Computed values

RePd5Sn (P4/mmm) / r²SCAN / atomic volume 16.6 Å³ per atom
Cs2Cu2ZrTe4 (C222) / WC / atomic volume 31.7 Å³ per atom